1. Sn3SiGe2C2 [No. 35]: PBE+D3(BJ) (remark: doubtful: it includes the strain energy of another functional's geometry) formation energy referenced to the P-43m phases of Sn3SiGe4 and Sn3SiC4 229.2 meV/atom